With r2SCAN+rVV10, we obtain for orthorhombic ZnGaON (No. 31) a V/N of 11.5 Å³/atom.